MoVC (P3m1, no. 156); r2SCAN; ρλ figure of merit along the worst transport axis 10.2 ×10⁻¹⁶ Ω m²
Pd7MgAs2 (I4/mmm, no. 139); r2SCAN; ρλ figure of merit along the worst transport axis 21.1 ×10⁻¹⁶ Ω m²
Sc4Ir3In (P4/mmm); r2SCAN; ρλ figure of merit along the worst transport axis 17.9 ×10⁻¹⁶ Ω m²; current spin polarisation P 16 %
Pt4Rh5 (I4/mmm, no. 139); r2SCAN; ρλ figure of merit along the worst transport axis 4.63 ×10⁻¹⁶ Ω m²; current spin polarisation P 8 %
CoAgTe4 (C2/m, no. 12); r2SCAN+rVV10; ρλ figure of merit along the worst transport axis 59.3 ×10⁻¹⁶ Ω m²
RhRuNiTa (Pmmm, no. 47); r2SCAN; ρλ figure of merit along the worst transport axis 13.0 ×10⁻¹⁶ Ω m²; current spin polarisation P -3 %
ZnRh2Y5 (I4/mcm, no. 140); r2SCAN; ρλ figure of merit along the worst transport axis 28.2 ×10⁻¹⁶ Ω m²; current spin polarisation P -9 %
Sr3Ge4 (Immm); r2SCAN; ρλ figure of merit along the worst transport axis 69.8 ×10⁻¹⁶ Ω m²